Cr₄WMo in Pmma, no. 51, (2,2) superlattice | optPBE-vdW | volume: 13 Å³ per atom